formula  symmetry  functional  remark  excess enthalpy over a mechanical mixture of F-43m ZnS and F-43m ZnTe [meV per atom]
Zn4Te3S  P-43m  WC  doubtful: it includes the strain energy of another functional's geometry  43.07